{"compound": "CdHg3Te4", "space_group": "P-43m", "method": "GGA-PBEsol", "ΔE_mix vs. F-43m CdTe and F-43m HgTe [meV per atom]": 3.265}